First-principles data

A neutral Mo_{Zr} center (site 2 of 2) in Hf2Zr2MoC5 (hafnium zirconium molybdenum carbide) [R3m, #160] (30 atoms per supercell, pure elements as reference) was studied in r2SCAN+D3(BJ)-ATM, where its ΔEf equals 2.2 eV.
A neutral V_{Rh} center in BaRhCu2 intermetallic [R3m, #160] (32 atoms per supercell, pure elements as reference) was studied in hybrid DFT (HSE06) (remark: doubtful: it includes the strain energy of another functional's geometry), where its ΔEf equals 0.7 eV.
Within hybrid DFT (HSE06), a neutral O vacancy (site 2 of 7) in LiInP2O7 [P21] (44-atom cell, from the pure elements) is found to have a ΔEf of 4.5 eV.
Within DFT (PBEsol), a neutral P_{i} center in Y6As2PTe3 [P-1, #2] (36 atoms per supercell, pure elements as reference) is found to have a ΔEf of 1.7 eV.